Computed values

Crystal & System & Functional & Remark & ¹⁷O C_Q [MHz] \\
\hline
amorphous InGaZnO$_{4}$ with a low mass density of 5.53 g cm⁻³ & O atom (bonded to 1 In and 2 Ga; 2.91 Å from the defect) at interstitial H (charge -1; as H on metal; nearest metals In at 1.8 Å, In at 2.3 Å, Ga at 3.2 Å, Zn at 3.5 Å and Ga at 3.5 Å) & HSE06 on r²SCAN geometries & such values missed their lab check; a learned potential made the glass; usually not the lowest form at this charge & 5.72 \\